Computed values

According to r²SCAN+rVV10, benzene adsorbed on TiN(111), with a full layer of O in the places of the next N (coverage 1.08 per nm², intact) (remark: an idealized termination) has a closest nonbonded contact between adsorbate C and surface Ti of 3.77 Å.